SnMg4Se6 in Cc, Se vacancy (V(Se)), 4a site (0.12, 0.27, 0.29), most favorable growth conditions for the defect by r2SCAN+rVV10 with HSE06 band edges (remark: further charges may be stable) => formation energy at the VBM for charge state +2 -0.48 eV, formation energy at the VBM for charge state +1 0.20 eV, formation energy at the VBM for charge state 0 0.82 eV
ordered Hg0.75Zn0.25S in P-43m, S-on-Hg antisite defect (S(Hg)), at the allowed chemical potentials that minimize its formation energy by r2SCAN+rVV10 with HSE06 band edges => formation energy at the VBM for charge state -2 4.01 eV
defect chalcopyrite Al2ZnTe4, substitutional N on the Te site (N(Te)), at the allowed chemical potentials that minimize its formation energy by r2SCAN+rVV10 with HSE06 band edges (remark: further charges may be stable) => formation energy at the VBM for charge state 0 3.18 eV, formation energy at the VBM for charge state -1 3.65 eV
MgSr2BaSi2O8 in P-3m1, substitutional Li on the Mg site (Li(Mg)), at the allowed chemical potentials that minimize its formation energy by r2SCAN with HSE06 band edges (remark: further charges may be stable) => formation energy at the VBM for charge state -1 2.52 eV